[LDA] P21/c ZrO2 co-doped with 12.5% Y on the cation sublattice and 6.25% F on the anion sublattice, unstressed, disorder represented by a single Zr28Y4O60F4 quasirandom cell: mean static relative permittivity at constant strain = 18.3, lowest eigenvalue of the clamped static dielectric tensor = 15.6, intermediate principal static κ at fixed strain = 19.2, ε_max^S (static, largest principal value) = 20.1
[r²SCAN+rVV10] polar Pca2₁ phase of ZrO2 with 12.5 cat.% Ti, (111) layer biaxially strained by +2%, one Zr28Ti4O64 quasirandom cell, no configurational averaging (remark: not checked against measurements; the polar phase is strongly distorted): mean static relative permittivity at constant strain = 35.3, static dielectric constant perpendicular to the film plane at constant strain = 37.7, average ion-clamped dielectric constant ε_∞ = 5.18, clamped static relative permittivity along a (long axis) = 23.0, ε_22^S (static) = 37.7, static dielectric constant along the polar c axis at fixed strain = 45.2
[r2SCAN] monoclinic (P21/c) HfO2 with La on 12.5% of the cation sites and compensating vacancies on 3.12% of the O sites, stress-free, one quasi-random Hf28La4O62 cell: mean static relative permittivity at constant strain = 19.0, lowest eigenvalue of the clamped static dielectric tensor = 16.4, intermediate principal static κ at fixed strain = 19.4, ε_max^S (static, largest principal value) = 21.2
[HSE06] tetragonal (P42/nmc) ZrO2 with Pb on 6.25% of the cation sites and compensating vacancies on 3.12% of the O sites, stress-free, one quasi-random Zr30Pb2O62 cell (remark: the same calculation in r2SCAN+rVV10 missed its lab check; the tetragonal cell is distorted, and is tetragonal only on average): mean static relative permittivity at constant strain = 36.4, lowest eigenvalue of the clamped static dielectric tensor = 32.5, intermediate principal static κ at fixed strain = 32.6, ε_max^S (static, largest principal value) = 44.2
[r2SCAN] monoclinic (P21/c) ZrO2 with S on 6.25% of the anion sites, Zr32O60S4 periodic cell, no epitaxial constraint, relaxed lattice: mean static relative permittivity at constant strain = 22.9, lowest eigenvalue of the clamped static dielectric tensor = 19.1, intermediate principal static κ at fixed strain = 23.9, ε_max^S (static, largest principal value) = 25.8
[HSE06] orthorhombic Pca2_1 ZrO2:Ge with Ge on 6.25% of cation sites and the dopants put into adjacent cation planes in turn, the planes normal to the polar phase's c axis, Zr30Ge2O64 periodic cell, no epitaxial constraint, relaxed lattice: mean static relative permittivity at constant strain = 27.5, clamped static relative permittivity along a (long axis) = 20.3, ε_22^S (static) = 29.7, static dielectric constant along the polar c axis at fixed strain = 32.4
[PBEsol] polar orthorhombic (Pca21) HfO2 with N on 3.12% of the anion sites and F on 3.12% of the anion sites, stress-free, Hf32O60N2F2 cell: mean static relative permittivity at constant strain = 22.0, clamped static relative permittivity along a (long axis) = 19.9, ε_22^S (static) = 23.5, static dielectric constant along the polar c axis at fixed strain = 22.7
[r²SCAN+rVV10] polar Pca2₁ phase of HfO2 with 6.25 cat.% Ce, (111) layer biaxially strained by +2%, one Hf30Ce2O64 quasirandom cell, no configurational averaging (remark: not checked against measurements): mean static relative permittivity at constant strain = 24.5, static dielectric constant perpendicular to the film plane at constant strain = 22.9, average ion-clamped dielectric constant ε_∞ = 4.87, clamped static relative permittivity along a (long axis) = 21.0, ε_22^S (static) = 26.7, static dielectric constant along the polar c axis at fixed strain = 25.9
[PBEsol] RP Ba2TiO4, film orientation: (001), biaxial strain: -2%, SG: I4/mmm, axes: ideal RP cell, a ≤ b, T: 0 K, single domain, constant strain (remark: the same calculation in r2SCAN+rVV10 missed its lab check): isotropic average of the static dielectric tensor = 65.8, out-of-plane static κ = 23.2, ε_s along a = 87.0, zero-frequency dielectric constant for E ∥ b = 87.0, static permittivity parallel to the c axis = 23.2
[PBEsol] tetragonal (P42/nmc) ZrO2 with Ba on 6.25% of the cation sites and compensating vacancies on 3.12% of the O sites, clamped to the polar phase's (001) plane at 0% biaxial strain, in its own lowest orientation, one quasi-random Zr30Ba2O62 cell (remark: the same calculation in r2SCAN+rVV10 missed its lab check; the tetragonal cell is distorted, and is tetragonal only on average; linear only in small fields): mean static relative permittivity at constant strain = 36.5, through-thickness static dielectric constant κ at constant strain, for a film with its fourfold axis along the normal = 29.0, lowest eigenvalue of the clamped static dielectric tensor = 28.5, intermediate principal static κ at fixed strain = 33.9, ε_max^S (static, largest principal value) = 47.0
[r²SCAN+rVV10] Ca-doped tetragonal (P42/nmc) ZrO2 with Ca on 3.12% of cation sites and compensating vacancies on 1.56% of O sites, film constrained in plane to the (111) net of the polar phase, biaxially strained by -1%, own lowest-energy orientation, alloy modeled by one Zr31CaO63 SQS (remark: this method missed its lab check): mean static relative permittivity at constant strain = 47.1, static permittivity normal to the film at fixed strain, with its fourfold axis at about 55° to the film's normal = 57.6, lowest eigenvalue of the clamped static dielectric tensor = 19.8, intermediate principal static κ at fixed strain = 46.4, ε_max^S (static, largest principal value) = 75.1
[r²SCAN+rVV10] polar orthorhombic (Pca21) HfO2 with Mn on 9.38% of the cation sites and compensating vacancies on 4.69% of the O sites, stress-free, one quasi-random Hf29Mn3O61 cell (remark: the polar phase is strongly distorted; linear only in small fields): mean static relative permittivity at constant strain = 28.8, clamped static relative permittivity along a (long axis) = 20.4, ε_22^S (static) = 25.1, static dielectric constant along the polar c axis at fixed strain = 41.0
[LDA] rock-salt MgO with 4 Be for Mg in 16 formula units, one quasi-random cell, (001) film at +2% biaxial strain, space group P1, pseudocubic axes a ≤ b, single domain at 0 K and fixed strain (remark: the same calculation in r2SCAN+rVV10 missed its lab check; r2SCAN+rVV10 misses the rise in permittivity seen in real (Be,Mg)O films): isotropic average of the static dielectric tensor = 10.2, out-of-plane static κ = 8.88, ε_s along a = 10.7, zero-frequency dielectric constant for E ∥ b = 11.1, static permittivity parallel to the c axis = 8.91
[r2SCAN] polar o-Hf0.5Zr0.5O2 co-doped on the cation sublattice with Ga (12.5%) and Nb (12.5%), unstressed, disorder represented by a single Hf12Zr12Ga4Nb4O64 quasirandom cell (remark: the polar phase is strongly distorted): mean static relative permittivity at constant strain = 35.5, clamped static relative permittivity along a (long axis) = 19.1, ε_22^S (static) = 37.5, static dielectric constant along the polar c axis at fixed strain = 49.9
[r²SCAN+rVV10] ZrO2:Ba (Pca2₁, 3.12% cation-site substitution, 1.56% of O sites vacant for charge balance), (111) layer biaxially strained by 0%, one Zr31BaO63 quasirandom cell, no configurational averaging (remark: not checked against measurements): mean static relative permittivity at constant strain = 25.3, static dielectric constant perpendicular to the film plane at constant strain = 25.5, average ion-clamped dielectric constant ε_∞ = 5.03, clamped static relative permittivity along a (long axis) = 21.9, ε_22^S (static) = 26.3, static dielectric constant along the polar c axis at fixed strain = 27.6
[r²SCAN+rVV10] monoclinic P21/c ZrO2 with 12.5% cation-site Gd doping and 3.12% of O sites vacant for charge compensation, unstressed, disorder represented by a single Zr28Gd4O62 quasirandom cell: mean static relative permittivity at constant strain = 19.6, lowest eigenvalue of the clamped static dielectric tensor = 16.7, intermediate principal static κ at fixed strain = 20.2, ε_max^S (static, largest principal value) = 21.8
[r²SCAN+rVV10 with PBEsol's Born charges and ε∞] perovskite SrTiO3 with 1 Mg for Sr in 8 formula units, stress-free, space group Amm2, pseudocubic axes a ≤ b ≤ c, single domain at 0 K and fixed strain (remark: this method missed its lab check; the cell is polar, so this may be a frozen ferroelectric's response; omits the quantum motion that keeps real SrTiO3 non-polar): isotropic average of the static dielectric tensor = 83.7, ε_s along a = 156, zero-frequency dielectric constant for E ∥ b = 47.4, static permittivity parallel to the c axis = 47.4
[r2SCAN] tetragonal (P42/nmc) Hf0.5Zr0.5O2 with Gd on 18.8% of the cation sites and compensating vacancies on 4.69% of the O sites, stress-free, one quasi-random Hf13Zr13Gd6O61 cell (remark: the same calculation in r2SCAN+rVV10 missed its lab check; the tetragonal cell is distorted, and is tetragonal only on average; nearer to cubic than to tetragonal): mean static relative permittivity at constant strain = 31.7, lowest eigenvalue of the clamped static dielectric tensor = 27.8, intermediate principal static κ at fixed strain = 30.4, ε_max^S (static, largest principal value) = 36.8
[r2SCAN] tetragonal (P42/nmc) ZrO2 with Si on 6.25% of the cation sites, clamped to the polar phase's (111) plane at +1% biaxial strain, in its own lowest orientation, one quasi-random Zr30Si2O64 cell (remark: the same calculation in r2SCAN+rVV10 missed its lab check; the tetragonal cell is distorted, and is tetragonal only on average): mean static relative permittivity at constant strain = 32.7, static permittivity normal to the film at fixed strain, with its fourfold axis at about 55° to the film's normal = 31.1, lowest eigenvalue of the clamped static dielectric tensor = 21.9, intermediate principal static κ at fixed strain = 35.7, ε_max^S (static, largest principal value) = 40.6
[PBEsol] layered perovskite Sr2TiO4 (Ruddlesden-Popper) with 2 La and 2 Na in place of Sr for every 4 formula units, lowest arrangement found, stress-free, space group Cmm2, the ideal Ruddlesden-Popper cell's axes a ≤ b, single domain at 0 K and fixed strain (remark: the same calculation in r2SCAN+rVV10 missed its lab check): isotropic average of the static dielectric tensor = 39.2, ε_s along a = 50.7, zero-frequency dielectric constant for E ∥ b = 49.1, static permittivity parallel to the c axis = 17.9
[LDA] perovskite SrTiO3 with 2 Er for Ti and 1 O vacancy in 4 formula units, lowest arrangement found, stress-free, space group Pm, pseudocubic axes a ≤ b ≤ c, single domain at 0 K and fixed strain (remark: the same calculation in r2SCAN+rVV10 missed its lab check; omits the quantum motion that keeps real SrTiO3 non-polar): isotropic average of the static dielectric tensor = 20.7, ε_s along a = 24.0, zero-frequency dielectric constant for E ∥ b = 21.5, static permittivity parallel to the c axis = 16.5
[HSE06] Fe-doped tetragonal (P42/nmc) Hf0.5Zr0.5O2 with Fe on 6.25% of cation sites and compensating vacancies on 1.56% of O sites, unstressed, disorder represented by a single Hf15Zr15Fe2O63 quasirandom cell (remark: the same calculation in r2SCAN+rVV10 missed its lab check; the tetragonal cell is distorted, and is tetragonal only on average; the cell is held, and may deform if free; linear only in small fields; functionals disagree widely): mean static relative permittivity at constant strain = 36.2, lowest eigenvalue of the clamped static dielectric tensor = 18.8, intermediate principal static κ at fixed strain = 36.9, ε_max^S (static, largest principal value) = 53.0
[PBEsol] rutile-phase TiO2 containing 1 Al in place of Ti and 1 F in place of O per 8 formula units, (110) film with in-plane lattice fixed to SnO2, most favorable arrangement found, P1 symmetry, a ≤ b in the ideal rutile frame, one domain, fixed-cell response at 0 K (remark: the same calculation in r2SCAN+rVV10 missed its lab check; the cell is polar, so this may be a frozen ferroelectric's response; undoped rutile TiO2 comes out much too soft): isotropic average of the static dielectric tensor = 49.7, out-of-plane static κ = 38.7, ε_s along a = 57.2, zero-frequency dielectric constant for E ∥ b = 52.7, static permittivity parallel to the c axis = 39.1
[r2SCAN] Al/Nb co-doped tetragonal HfO2 (P42/nmc) with 6.25% Al and 6.25% Nb on the cation sites, unstressed, disorder represented by a single Hf28Al2Nb2O64 quasirandom cell (remark: the same calculation in r2SCAN+rVV10 missed its lab check; the tetragonal cell is distorted, and is tetragonal only on average; the cell is held, and may deform if free): mean static relative permittivity at constant strain = 23.7, lowest eigenvalue of the clamped static dielectric tensor = 16.3, intermediate principal static κ at fixed strain = 25.8, ε_max^S (static, largest principal value) = 28.8
[HSE06] t-phase (P42/nmc) ZrO2 with Y and Ce dopants on 6.25% and 3.12% of the cation sites and compensating vacancies on 1.56% of the O sublattice, unstressed, disorder represented by a single Zr29Y2CeO63 quasirandom cell (remark: the same calculation in r2SCAN+rVV10 missed its lab check): mean static relative permittivity at constant strain = 42.2, lowest eigenvalue of the clamped static dielectric tensor = 22.4, intermediate principal static κ at fixed strain = 49.3, ε_max^S (static, largest principal value) = 54.9
[r²SCAN+rVV10] polar o-ZrO2 co-doped on the cation sublattice with Mg (3.12%) and Ta (6.25%), unstressed, disorder represented by a single Zr29Ta2MgO64 quasirandom cell: mean static relative permittivity at constant strain = 25.3, clamped static relative permittivity along a (long axis) = 21.6, ε_22^S (static) = 27.3, static dielectric constant along the polar c axis at fixed strain = 27.0
[PBEsol] monoclinic ZrO2, space group P21/c, with Mg on 3.12% and W on 3.12% of cation sites, unstressed, disorder represented by a single Zr30MgWO64 quasirandom cell: mean static relative permittivity at constant strain = 21.1, lowest eigenvalue of the clamped static dielectric tensor = 17.2, intermediate principal static κ at fixed strain = 22.1, ε_max^S (static, largest principal value) = 24.1
[PBEsol] In/Nb co-doped tetragonal HfO2 (P42/nmc) with 6.25% In and 6.25% Nb on the cation sites, unstressed, disorder represented by a single Hf28In2Nb2O64 quasirandom cell (remark: the same calculation in r2SCAN+rVV10 missed its lab check; the tetragonal cell is distorted, and is tetragonal only on average): mean static relative permittivity at constant strain = 39.1, lowest eigenvalue of the clamped static dielectric tensor = 19.1, intermediate principal static κ at fixed strain = 44.1, ε_max^S (static, largest principal value) = 54.1
[LDA] (001)-oriented SrTiO3/CaTiO3 perovskite superlattice, 1 and 1 cation planes in turn, stress-free, space group Pmc21, pseudocubic axes a ≤ b, single domain at 0 K and fixed strain (remark: the same calculation in r2SCAN+rVV10 missed its lab check; the cell is polar, so this may be a frozen ferroelectric's response; omits the quantum motion that keeps real SrTiO3 non-polar): isotropic average of the static dielectric tensor = 163, static dielectric constant perpendicular to the layers = 221, ε_s along a = 135, zero-frequency dielectric constant for E ∥ b = 135, static permittivity parallel to the c axis = 221
[LDA] monoclinic (P21/c) Hf0.5Zr0.5O2 with Ga on 6.25% of the cation sites and compensating vacancies on 1.56% of the O sites, clamped to the polar phase's (001) plane at +2% biaxial strain, in its own lowest orientation, one quasi-random Hf15Zr15Ga2O63 cell (remark: not checked against measurements): mean static relative permittivity at constant strain = 18.4, clamped static ε_⊥ with the long axis and the twofold axis in-plane = 20.6, average ion-clamped dielectric constant ε_∞ = 5.06, lowest eigenvalue of the clamped static dielectric tensor = 15.6, intermediate principal static κ at fixed strain = 18.9, ε_max^S (static, largest principal value) = 20.7
[LDA] polar orthorhombic (Pca21) ZrO2 with Gd on 18.8% of the cation sites and compensating vacancies on 4.69% of the O sites, stress-free, one quasi-random Zr26Gd6O61 cell (remark: the polar phase is strongly distorted; a more distorted form of the stress-free polar phase is lower): mean static relative permittivity at constant strain = 32.6, clamped static relative permittivity along a (long axis) = 23.9, ε_22^S (static) = 27.5, static dielectric constant along the polar c axis at fixed strain = 46.3
[r2SCAN] monoclinic ZrO2, space group P21/c, with Sc on 3.12% and Nb on 3.12% of cation sites, unstressed, disorder represented by a single Zr30ScNbO64 quasirandom cell: mean static relative permittivity at constant strain = 20.4, lowest eigenvalue of the clamped static dielectric tensor = 16.7, intermediate principal static κ at fixed strain = 21.4, ε_max^S (static, largest principal value) = 23.2